Task: estimate the PET-OMAD-S (machine-learned potential) result for a (112̄0)-oriented surface of CdIn₄As₄S [R3m] (4.3 Å slab).
Answer: surface energy 0.44 J/m2

Task: estimate the rigid-ion Morse (force field) result for the (001) surface of high-temperature clinoenstatite (MgSiO3) [C2/c] (5.0 Å film).
Answer: surface energy 1.49 J/m2

Q: What does r²SCAN+D4 give for a (001)-oriented surface of AgP₂ [P2₁/c] (7.2 Å slab) (remark: doubtful: it includes the strain energy of another functional's geometry)?
A: The surface energy is 1.23 J/m2.

Q: What does DFT (PBE) give for the point defect V_Zn[0] in ZnFe₂HfO₆ [R3] (supercell size: 40 atoms)?
A: The net spin moment of the cell is 2 μB and the largest spin moment on one atom is 3.534 μB.